Computed values

| crystal | symmetry | functional | remark | result |
|---|---|---|---|---|
| RbNaTe | P4/nmm, No. 129 | TASK | doubtful | hole mass (harmonic mean over directions) 1.303 m_e |
| LaY₂In | P4/mmm, No. 123 | DFT (r2SCAN) | - | elastic constant C13 31.05 GPa; elastic constant C33 48.66 GPa; elastic constant C44 39.94 GPa; Poisson's ratio (Hill average) 0.229; longitudinal speed of sound in a polycrystal 3.537 km/s; transverse speed of sound in a polycrystal 2.097 km/s |
| InB2AlN4 | I-4 | DFT-PBEsol | - | lowest optical phonon at the zone centre (negative if imaginary) 250.1 cm⁻¹; mean electronic relative permittivity 5.855; long-wavelength refractive index (mean over directions) 2.420; birefringence (extraordinary less ordinary index) -0.038 |
| Ni₂ZrGe₂ | I4/mmm, No. 139 | hybrid DFT (HSE06) | - | lowest optical phonon at the zone centre (negative if imaginary) 112.8 cm⁻¹ |